Within vdW-DF-cx, rhombohedral AgNCO [R3m] (using the NaNCO cell parameters) is found to have a directionally averaged hole effective mass (harmonic mean) of 1.144 mₑ.
Within HSE06+D3(BJ), hexagonal Bi₂Ge₃O₉ [P6₃/m] (biaxial ε∥ = -3.6%, (112̄0) plane) is found to have a calculated energy gap of 4.44 eV.
Within PBEsol, tetragonal BaWO₄ [I4₁/amd] is found to have a C33 of 139.1 GPa, a C44 of 14.48 GPa, a Poisson's ratio (Hill) of 0.378, a polycrystalline P-wave velocity of 3.728 km/s, an aggregate shear-wave velocity VS of 1.649 km/s and a θD^el of 207.9 K.
tetragonal Sc₄FeAl₃ [P4/mmm] was studied in PBEsol+DMFT, where its largest screened d-shell local moment in the paramagnetic phase equals 0.183 μ_B, its largest instantaneous d-electron local moment equals 1.680 μ_B and its mass enhancement factor equals 1.071.